1. hydroxylated monoclinic ZrO2(-111), with 4.5 bridging OH per nm², 3-hexyne adsorbed, 1.33 nm² cell: r²SCAN+rVV10 minimum H(molecule)–Zr(surface) distance 2.79 Å, net Bader charge on the adsorbed molecule 0.01 e